Computed values

At the r2SCAN+U level, AlFeK₂Mn₄O₁₂ [#12] shows a bulk modulus of 68 GPa.
According to r²SCAN, C₄Hf₈PbTl₃ [#25] has a bulk modulus of 139 GPa.
At the r²SCAN level, ZrGeO₄ (zirconium germanate) [#88] shows a bulk modulus of 228 GPa. When it is measured, the bulk modulus is 238 GPa.
According to r2SCAN+rVV10, BaBi₂O₄ [#12] has a bulk modulus of 29 GPa.